Simulation summary

| crystal | symmetry | case | theory | calculated energy band gap [eV] | measured |
|---|---|---|---|---|---|
| Ga6Sc5YO18 | P3, no. 143 | - | HSE06 | 4.92 | - |
| Ca2SnO4 | Pbam | - | HSE06 | 4.55 | band gap 5.05 eV |
| AuWTa | P4/nmm, no. 129 | (100) slab, thickness t = 8.2 Å | HSE06 | 0.00 | - |
| Ru4CaGe6 | I-42m, no. 121 | (100) slab, thickness t = 9.7 Å | HSE06 | 0.00 | - |
| ordered Bi2Te2Se0.5S0.5 | P2/m, no. 10 | - | HSE06+D3(BJ) | 0.75 | - |
| U2Ni3Al | P63/mmc | - | HSE06 | 0.00 | - |
| SnZr2 | P63/mmc, no. 194 | - | HSE06 | 0.00 | - |
| ordered Ta0.25Nb0.75W2 | Cm, no. 8 | - | r²SCAN | 0.00 | - |